According to PBE0-D3(BJ), the gas-phase reaction GaH2(OMe) → GaH + MeOH (remark: not checked against measurements) has an enthalpy of activation, ΔH‡, at T = 298 K for one step of 222.4 kJ mol⁻¹ and a ΔS‡ (298 K, 1 bar), one step of 12 J/(mol K).